Calculated properties

Within r²SCAN+rVV10, ScB₂ (10-11) [P6/mmm] on top of CaO (100) [Fm-3m] (remark: this method failed a lab check: work of separation) is found to have an interfacial work of separation of 0.735 J/m².
Within r²SCAN+rVV10, AlGa₃N₄ (010) [Cm] [wurtzite (11-20)] on top of InGaN₂ (010) [Pmc2₁] [wurtzite (10-10)] is found to have an interfacial work of separation of 2.03 J/m², a minimum interfacial distance of 1.55 Å and an interface dipole potential of -0.390 eV.
Within r²SCAN+rVV10, SrNb₂O₆ (010) [P2₁/c] on top of BN (110) [F-43m] is found to have an interfacial work of separation of 1.35 J/m², a minimum interfacial distance of 1.46 Å and an interface dipole potential of -1.85 eV.
Within r²SCAN+rVV10, GdScO₃ (110) [Pnma] on top of GeSb₂Te₄ (0001) [R-3m] is found to have an interfacial work of separation of 0.362 J/m², a minimum interfacial distance of 3.10 Å and an interface dipole potential of -0.296 eV.
Nb₃Ge (110) [Pm-3n] on top of PbSe (110) [Fm-3m] was studied in r²SCAN+rVV10 (remark: this method failed a lab check: work of separation), where its interfacial work of separation equals 2.65 J/m².
TiGa₃ (101) [I4/mmm] on top of Cu₃Sn (100) [Pmmn] was studied in r²SCAN+rVV10, where its interfacial work of separation equals 2.54 J/m², its minimum interfacial distance equals 2.34 Å and its work function of TiGa₃ minus that of Cu₃Sn equals -0.233 eV.
Fm-3m VH2(111) on Fm-3m Cu(100), fit 4 was studied in r²SCAN+rVV10, where its interfacial work of separation equals 2.54 J/m², its minimum interfacial distance equals 1.68 Å and its work function of VH₂ minus that of Cu equals -0.0633 eV.
Im-3m Nb(111) on P-3m1 La2O2S(0001) was studied in r²SCAN+rVV10 (remark: this method failed a lab check: work of separation), where its interfacial work of separation equals 1.78 J/m².
Within r²SCAN+rVV10, Pa-3 PtAs2(100) on P-3m1 HfS2(0001) is found to have an interfacial work of separation of 0.286 J/m², a minimum interfacial distance of 2.73 Å and an interface dipole potential of -0.228 eV.
Within r²SCAN+rVV10, ZrSiO₄ (110) [I4₁/amd] on top of SnO₂ (101) [P4₂/mnm] is found to have an interfacial work of separation of 1.71 J/m², a minimum interfacial distance of 1.76 Å and an interface dipole potential of 0.547 eV.
Within r²SCAN+rVV10, TiB₂ (0001) [P6/mmm] on top of Ti₂C (111) [Fd-3m], lattice match 2 is found to have an interfacial work of separation of 9.00 J/m², a minimum interfacial distance of 2.33 Å and a work function of TiB₂ minus that of Ti₂C of 1.46 eV.
WN (0001) [P-6m2] on top of Al (111) [Fm-3m] was studied in r²SCAN+rVV10, where its interfacial work of separation equals 5.25 J/m², its minimum interfacial distance equals 2.75 Å and its work function of WN minus that of Al equals 1.25 eV.
Nb (110) [Im-3m] on top of Bi₂O₂Te (101) [I4/mmm] was studied in r²SCAN+rVV10 (remark: this method failed a lab check: work of separation), where its interfacial work of separation equals 3.30 J/m².
K₂Se₃ (110) [Cmc2₁] on top of CuGaS₂ (101) [I-42d], lattice match 2 was studied in r²SCAN+rVV10, where its interfacial work of separation equals 0.416 J/m², its minimum interfacial distance equals 2.35 Å and its interface dipole potential equals -1.39 eV.
Within r²SCAN+rVV10, Pm-3m LuMg(111) on Fm-3m Au(111) is found to have an interfacial work of separation of 3.89 J/m², a minimum interfacial distance of 2.60 Å and a work function of LuMg minus that of Au of -2.26 eV.
Within r²SCAN+rVV10, In (110) [I4/mmm] on top of HoHg (100) [Pm-3m], lattice match 3 is found to have an interfacial work of separation of 2.34 J/m², a minimum interfacial distance of 3.12 Å and a work function of In minus that of HoHg of 0.601 eV.